First-principles data

compound; symmetry; method; net magnetic moment μ [μB per atom]
Ni5CuGa2Al2; R-3m; DFT (r2SCAN); 0.00
K2SrCdSb2; Pmc21; r2SCAN+rVV10; 0.00